First-principles data

Q: What does r2SCAN give for titanium beryllium germanide (TiBeGe) in Pnma, No. 62?
A: The bulk modulus is 135 GPa.